First-principles data

When MgCoBO4 (space group Pnma) is calculated with r²SCAN+U, the electron DOS mass mde is 6.0 mₑ, the effective density of states in the conduction band at room temperature is 3.7e+20 per cm³, the CB1–CB2 separation is 0.00 eV, the mh* is 6.3 mₑ, the density of states effective mass of holes is 12 mₑ and the effective density of states at the valence band edge at room temperature is 1e+21 per cm³.
We ran r2SCAN on Nd2B8O15 (space group P2/c) and found that its electron DOS mass mde is 2.7 mₑ, its effective density of states in the conduction band at room temperature is 1.1e+20 per cm³, its CB1–CB2 separation is 0.03 eV, its mh* is 4.4 mₑ, its density of states effective mass of holes is 7.0 mₑ and its effective density of states at the valence band edge at room temperature is 4.6e+20 per cm³.
When Tl2DyGaI6 (space group R3) is calculated with r²SCAN+rVV10, the electron DOS mass mde is 2.7 mₑ, the effective density of states in the conduction band at room temperature is 1.1e+20 per cm³, the CB1–CB2 separation is 0.07 eV, the mh* is 0.85 mₑ, the density of states effective mass of holes is 0.85 mₑ and the effective density of states at the valence band edge at room temperature is 2e+19 per cm³.
When P2O3F4 (space group Pcca) is calculated with r²SCAN+rVV10, the electron DOS mass mde is 0.62 mₑ, the effective density of states in the conduction band at room temperature is 1.2e+19 per cm³, the CB1–CB2 separation is 0.78 eV, the mh* is 5.6 mₑ, the density of states effective mass of holes is 7.8 mₑ and the effective density of states at the valence band edge at room temperature is 5.5e+20 per cm³.
When Zn3(PO4)2 (space group P-1) is calculated with r2SCAN, the electron DOS mass mde is 0.44 mₑ, the effective density of states in the conduction band at room temperature is 7.3e+18 per cm³, the CB1–CB2 separation is 2.86 eV, the mh* is 1.9 mₑ, the density of states effective mass of holes is 3.0 mₑ and the effective density of states at the valence band edge at room temperature is 1.3e+20 per cm³.
When C18H15AgN4O4 (space group P-1) is calculated with r²SCAN+rVV10, the electron DOS mass mde is 11 mₑ, the effective density of states in the conduction band at room temperature is 9.4e+20 per cm³, the CB1–CB2 separation is 0.11 eV, the mh* is 11 mₑ, the density of states effective mass of holes is 7.6 mₑ and the effective density of states at the valence band edge at room temperature is 5.3e+20 per cm³.
When Li8CoN3 (space group C2/m) is calculated with r2SCAN, the electron DOS mass mde is 0.55 mₑ, the effective density of states in the conduction band at room temperature is 1e+19 per cm³, the energy difference from the first conduction band to the next with the same spin is 0.44 eV, the mh* is 2.2 mₑ, the density of states effective mass of holes is 5.6 mₑ and the effective density of states at the valence band edge at room temperature is 3.3e+20 per cm³.
When BeIn2Po4 (space group I-4) is calculated with r²SCAN+rVV10, the electron DOS mass mde is 0.069 mₑ, the effective density of states in the conduction band at room temperature is 4.6e+17 per cm³, the CB1–CB2 separation is 0.45 eV, the mh* is 0.38 mₑ, the density of states effective mass of holes is 0.98 mₑ and the effective density of states at the valence band edge at room temperature is 2.5e+19 per cm³.
When K2TaCl6 (space group I4/mmm) is calculated with r²SCAN+rVV10, the electron DOS mass mde is 2.7 mₑ, the effective density of states in the conduction band at room temperature is 1.1e+20 per cm³, the energy difference from the first conduction band to the next with the same spin is 0.04 eV, the mh* is 36 mₑ, the density of states effective mass of holes is 16 mₑ and the effective density of states at the valence band edge at room temperature is 1.7e+21 per cm³.
When RbBiIn2Br6 (space group R3) is calculated with r²SCAN+rVV10, the electron DOS mass mde is 1.7 mₑ, the effective density of states in the conduction band at room temperature is 5.7e+19 per cm³, the CB1–CB2 separation is 0.59 eV, the mh* is 4.3 mₑ, the density of states effective mass of holes is 7.6 mₑ and the effective density of states at the valence band edge at room temperature is 5.3e+20 per cm³.
We ran r²SCAN+rVV10 on BaYCuSe3 (space group Cmcm) and found that its electron DOS mass mde is 0.63 mₑ, its effective density of states in the conduction band at room temperature is 1.3e+19 per cm³, its CB1–CB2 separation is 0.47 eV, its mh* is 0.74 mₑ, its density of states effective mass of holes is 0.81 mₑ and its effective density of states at the valence band edge at room temperature is 1.8e+19 per cm³.
When CdSb2S4 (space group C2/m) is calculated with r²SCAN+rVV10, the electron DOS mass mde is 0.56 mₑ, the effective density of states in the conduction band at room temperature is 1e+19 per cm³, the CB1–CB2 separation is 0.88 eV, the mh* is 1.2 mₑ, the density of states effective mass of holes is 3.4 mₑ and the effective density of states at the valence band edge at room temperature is 1.6e+20 per cm³.
When InCrWO6 (space group P-31c) is calculated with r²SCAN+U, the electron DOS mass mde is 1.9 mₑ, the effective density of states in the conduction band at room temperature is 6.7e+19 per cm³, the energy difference from the first conduction band to the next with the same spin is 0.33 eV, the mh* is 9.4 mₑ, the density of states effective mass of holes is 9.6 mₑ and the effective density of states at the valence band edge at room temperature is 7.4e+20 per cm³.
When AcGaIrO6 (space group P312) is calculated with r2SCAN, the electron DOS mass mde is 1.5 mₑ, the effective density of states in the conduction band at room temperature is 4.8e+19 per cm³, the energy difference from the first conduction band to the next with the same spin is 0.34 eV, the mh* is 4.8 mₑ, the density of states effective mass of holes is 4.6 mₑ and the effective density of states at the valence band edge at room temperature is 2.4e+20 per cm³.
We ran r²SCAN+rVV10 on SrMgSbBr (space group R-3m) and found that its electron DOS mass mde is 1.0 mₑ, its effective density of states in the conduction band at room temperature is 2.7e+19 per cm³, its CB1–CB2 separation is 0.59 eV, its mh* is 1.0 mₑ, its density of states effective mass of holes is 2.3 mₑ and its effective density of states at the valence band edge at room temperature is 8.8e+19 per cm³.
When LaIn3S6 (space group P21/m) is calculated with r2SCAN, the electron DOS mass mde is 0.24 mₑ, the effective density of states in the conduction band at room temperature is 3e+18 per cm³, the CB1–CB2 separation is 0.32 eV, the mh* is 1.4 mₑ, the density of states effective mass of holes is 3.2 mₑ and the effective density of states at the valence band edge at room temperature is 1.4e+20 per cm³.